Calculated properties

r2SCAN shifted to the HSE06 gap gives BaAg2SiO4 (space group I222) a long-wavelength index of refraction of 1.95, a high-frequency dielectric constant of 3.81, a refractive index at 589 nm of 2.00, a long-wavelength refractive-index anisotropy of 0.022, a birefringence at 589 nm of 0.024 and an E_onset (direct absorption, α = 1/μm) of 3.53 eV. r2SCAN meta-GGA gives potassium lutetium double phosphate (K3Lu(PO4)2) (space group P-3) a formation energy per atom of -2.8 eV per atom.